Calculated properties

MS2 predicts that K3TlIn2I6 (Cm) (remark: doubtful: it includes the strain energy of another functional's geometry) has an E_mix (ref. KTlI2 and KInI2, both R3m) of 0.002 meV per atom.